When In4Al3N6As (space group R3m) is calculated with PET-OMAD-S (machine-learned potential), the incompressibility is 128 GPa. When TiNbMo4 (space group F-43m) is calculated with GGA-PBEsol, the incompressibility is 224 GPa. We ran SevenNet-l3i5+D3(BJ) (machine-learned potential) on SrPbSO6 (space group P312) and found that its incompressibility is 94 GPa. We ran MACE-MPA-0 (machine-learned potential) on SrGa2O4 (space group C2) and found that its incompressibility is 60 GPa. We ran DFT-LDA on MgCd2S2Te (space group P3m1) and found that its incompressibility is 55 GPa. We ran GGA-PBEsol on ordered Zr0.25Ti0.75Si (space group Pm) and found that its incompressibility is 154 GPa. We ran GGA-PBEsol on CuAuAl2S4 (space group I-4) and found that its incompressibility is 88 GPa. When YPd2Al3 (space group P6/mmm) is calculated with HSE, the incompressibility is 120 GPa. When MnFe2Si3 (space group Cmmm) is calculated with PET-OMat-S (machine-learned potential), the incompressibility is 171 GPa. When TiV4W (space group F-43m) is calculated with PET-OMat-S (machine-learned potential), the incompressibility is 180 GPa. We ran GGA-PBEsol on GeSnO3 (space group R-3) and found that its incompressibility is 34 GPa. When Ca2MgGa3 (space group R-3m) is calculated with HSE, the incompressibility is 44 GPa. When HfNb2N (space group P4/nmm) is calculated with GGA-PBEsol, the incompressibility is 210 GPa. We ran Stillinger-Weber (force field) on ZnHg2Te3 (space group I212121) and found that its incompressibility is 53 GPa. We ran GGA-PBEsol on Zr6C2B (space group P-31m) and found that its incompressibility is 112 GPa. We ran HSE on Gd3RhZn2 (space group P4/mmm) and found that its incompressibility is 69 GPa.